DFT results

Q: What does GGA-PBEsol give for rock-salt LiCl [Fm-3m]?
A: The static ε_r is 11.
Experimentally, it has a static permittivity of 11.05 (298 K, at 2 MHz).

Q: What does GGA-PBE give for MgSiO3 [R3c]?
A: The θ_D from the mean sound velocity is 959.9 K.
In the lab, MgSiO3 (enstatite, Pbca) shows a Debye temperature of 731 K (298 K, from elastic constants, from room-temperature elastic moduli).

Q: What does PET-OMat-S (machine-learned potential) give for Cu2InAlS4 [I-4] (+2% biaxial strain in (001), no Poisson relaxation)?
A: The E(ε) − E(0) is 7.396 meV/atom and the average in-plane stress (σ_xx + σ_yy)/2 (tensile > 0) is 2.802 GPa.

Q: What does HSE06@PBE give for MgB2ZrO6 [R-3] (ε_biax = -0.75% in the (0001) plane)?
A: The calculated bandgap is 6.5 eV.